[r²SCAN+U] Sr2YNi2AlO7 (Ima2): me*[001] = 1.3 m₀, electron m* (∥ b) = 1.3 m₀, electron m* (∥ a) = 1.3 m₀
[r²SCAN] Ga(OH)3 (R-3): Eg (r2SCAN, no SOC) = 4.92 eV
[r²SCAN+U] MnIn2O5 (Pnma): hydrostatic pressure coefficient of the energy gap = 22.9 meV/GPa, calculated dE_g/d ln V = -4.35 eV, calculated aV (lowest direct gap) = -4.35 eV, logarithmic volume derivative of the magnetic moment = 0.45, bulk modulus under hydrostatic loading = 190 GPa
[r²SCAN] ThTc2Si2 (I4/mmm) (remark: metallic, and in good metals electrons carry most of the heat): K/μ = 5.06, longitudinal wave speed cL = 4.69 km s⁻¹, transverse wave speed cT = 1.86 km s⁻¹, mean sound speed = 2.10 km s⁻¹, θD = 240 K, minimum lattice thermal conductivity κ_min = 0.69 W m⁻¹ K⁻¹